When a Si dangling bond with three C neighbors and an added Cl atom near the polar 4H-SiC/SiO₂ interface in model 3 (0.7 Å into the 4H-SiC from its (0001) silicon-face interface with SiO₂ (interface 1)) is calculated with HSE (remark: one site in one model; shallow levels aren't counted; a lower structure may be missing; its depth differs with its charge), the thermodynamically stable charge state over the entire 4H-SiC band gap is 0.00 e.